## a-InGaZnO4 model prepared by cooling at 270 K/ps, O atom (bonded to 1 In and 2 Ga; 2.74 Å from the defect) at interstitial H (charge -1; as H on metal; nearest metals Ga at 1.7 Å, Ga at 1.8 Å, Ga at 2.5 Å, In at 2.8 Å and Ga at 3.2 Å)
r²SCAN results
remark: not checked against measurements; a learned potential made the glass; usually not the lowest form at this charge; includes a lasting rearrangement of the glass; without the cell's charged background, about 0.2 eV higher per unit of positive charge; with the core hole its sign may differ
initial-state O 1s binding-energy shift (relative to its element's mean in the defect-free film): -0.43 eV
initial-state O 1s binding-energy shift (relative to the same atom without the defect): -0.23 eV